DFT results

Task: estimate the DFT (PBEsol) result for Fe2Al (001) (space group I41/amd, tetragonal) (5.6 Å thick).
Answer: net magnetization 1.4 μB per atom

Task: estimate the HSE12 result for the (100) surface of TiAgIn (space group C2/m) (21.4 Å film).
Answer: net magnetization 0.5 μB per atom

Task: estimate the DFT-LDA result for the (001) surface of FePt2 (space group I4/mmm) (17.0 Å film).
Answer: net magnetization 1.2 μB per atom

Q: What does HSE06 hybrid DFT give for RbTiSe2 (001) (space group C2/c, monoclinic) (8.3 Å thick)?
A: The net magnetization is 0.2 μB per atom.

Task: estimate the optPBE-vdW result for Co7Cu3 (space group Amm2, orthorhombic).
Answer: net magnetization 1.1 μB per atom

Q: What does HSE06 hybrid DFT give for a sheet of MnPdTe2 (space group R3m, rhombohedral) (layer count 1)?
A: The net magnetization is 1.0 μB per atom.

Task: estimate the HSE06 hybrid DFT result for CoNi (0001) (space group R-3m, rhombohedral) (8.0 Å thick) (remark: doubtful: the run may have ended in a false, metastable or unconverged electronic or spin state).
Answer: net magnetization 1.4 μB per atom

Q: What does r2SCAN meta-GGA give for CrIr2Rh (010) (space group Ama2, orthorhombic) (9.3 Å thick)?
A: The net magnetization is 0.4 μB per atom.

Q: What does HSE06 hybrid DFT give for U2Ni2In (space group P4/mbm, tetragonal)?
A: The net magnetization is 0.9 μB per atom.

Task: estimate the DFT (PBEsol) result for Ti5TaCo4 (110) (space group P4/mmm, tetragonal) (8.3 Å thick).
Answer: net magnetization 0.0 μB per atom

Q: What does r2SCAN meta-GGA give for Fe3Pt5Co2 (space group P2/m, monoclinic)?
A: The net magnetization is 1.6 μB per atom.

Task: estimate the DFT (PBEsol) result for the (001) surface of CePtZn (space group Pnma) (7.9 Å film).
Answer: net magnetization 0.3 μB per atom

Q: What does r2SCAN meta-GGA give for FeCu4Se2S2 (space group Fmm2)?
A: The net magnetization is 0.4 μB per atom.

Task: estimate the r2SCAN meta-GGA result for PtNi3 (space group C2/m).
Answer: net magnetization 0.6 μB per atom
Experiment gives Ni0.75Pt0.25 (alloy) a saturation moment per atom of 0.44 μB.

Q: What does r2SCAN meta-GGA give for Ti2MnS6 (space group C2/m)?
A: The net magnetization is 0.3 μB per atom.

Q: What does r2SCAN meta-GGA give for Cs4RhO4 (100) (space group I4/m, tetragonal) (12.9 Å thick) (remark: not the ground state; doubtful: two programs disagree under PBEsol)?
A: The net magnetization is 0.3 μB per atom.